We ran GGA-PBEsol on BaCu2Se2 (I4/mmm) and found that its ΔEf is -0.90 eV atom⁻¹.
When ordered Mg0.875Zn0.125 (#187) is calculated with MACE-MPA-0 (machine-learned potential), the ΔEf is 0.00 eV atom⁻¹.